formula & symmetry & system & theory & result \\
\hline
CaIr$_{2}$NbTi & I$\bar{4}$m2 & - & DFT-PBEsol & electronic density of states near the Fermi level (within about 0.4 eV) 0.641 states/eV per atom \\
CaO$_{6}$RuZn$_{3}$ & R$\bar{3}$c & - & DFT-PBEsol & ΔH$_{f}$ -1.38 eV/atom \\
K2AuCoO4 & Amm2 & (010) surface, 4.4 Å film & HISS & CBM depth below vacuum 0.61 eV \\
Cd2Hg2Te3S & P1 & - & hybrid DFT (HSE06) & volume per atom 32.7 Å3/atom \\